Crystal & Space group & System & Method & Result \\
\hline
Al (aluminium) & Fm$\bar{3}$m, #225 & cleavage through a sheet of Li on Al sites in the (111) plane, Li areal density 3.63 nm⁻², i.e. 1 per 4 in-plane primitive cells, uncharged cell, interlayer spacing 2.30 Å at the cut & r2SCAN meta-GGA & cleavage stress σ at an opening of 2.2 Å (unrelaxed) 2.27 GPa \\
Co & P63/mmc & cleavage through a sheet of Fe on Co sites in the (0001) plane, 4.78 Fe per nm² or 1 per 4 primitive cells of the plane, neutral cell, cut between atomic planes 1.98 Å apart & DFT (PBEsol) & cleavage stress σ at an opening of 0.25 Å (unrelaxed) 27.9 GPa; cleavage stress σ at an opening of 0.45 Å (unrelaxed) 35.3 GPa; cleavage stress σ at an opening of 0.55 Å (unrelaxed) 36.0 GPa; cleavage stress σ at an opening of 0.65 Å (unrelaxed) 35.4 GPa; cleavage stress σ at an opening of 0.9 Å (unrelaxed) 30.5 GPa; cleavage stress σ at an opening of 1.4 Å (unrelaxed) 18.2 GPa \\